First-principles data

* monoclinic Rb2HOCl (P2_1/m), (1 0 0) surface plane, 12.5 Å film: PBEsol+D3(BJ) VBM depth below vacuum 4.19 eV
* SrCaSCl2 (P2/m): LDA (VWN) (remark: doubtful: it includes the strain energy of another functional's geometry) ΔE_mix vs. R-3m Ca2SCl2 and R-3m Sr2SCl2 7.521 meV per atom